r2SCAN+rVV10 gives an isolated Cu adatom on Cu(111) with 0.25 ML of Pt substituted into the surface layer (remark: the added element's arrangement is assumed) a shortest distance to an Cu atom at the transition state of the lowest-barrier hop of 2.32 angstrom, a height above the topmost atom of the clean surface at the saddle point of the lowest-barrier hop of 1.77 angstrom, a net atomic charge from Bader analysis at the saddle of the easiest hop of 0.14 e and an adatom spin moment magnitude (Hirshfeld) at the lowest-barrier hopping saddle point of 0.00 Bohr magnetons.